Computed values

Q: What does r2SCAN give for Ta3RhGe2C (space group F-43m)?
A: The formation energy per atom is -0.34 eV atom⁻¹.

Task: estimate the r2SCAN result for Gd8AgGa7O24 (space group P1).
Answer: rigidity modulus 76 GPa and Young's modulus E 200 GPa

Task: estimate the r2SCAN result for TiAl2Ge (titanium aluminum germanide) (space group I4/mmm).
Answer: atomic volume 15.5 Å^3/atom

Q: What does r2SCAN give for PdCu3Ga2 intermetallic (space group P-3m1)?
A: The density is 9.28 g/cm³, the ΔE vs. competing phases is 43 meV atom⁻¹, the cohesive energy per atom is 3.82 eV atom⁻¹ and the N(EF) is 0.23 per eV per atom.